Formula & Case & Functional & Remark & Local magnetic moment on the Mo atom from Hirshfeld partitioning [μB] & M$_{tot}$ [μB] \\
\hline
one Mo atom on free-standing graphene with a 21.8° tilt boundary of pentagons and heptagons & where it lands & r2SCAN+rVV10 & the spin state depends on the k-mesh & 4.69 & 5.01 \\
one Mo atom on defect-free freestanding single-layer GaS & at the saddle point for penetration through the sheet & r2SCAN+rVV10 & the spin state depends on the k-mesh; the top is a crossing of two electronic states; the highest hop lies on one face, not in the crossing & 3.79 & 4 \\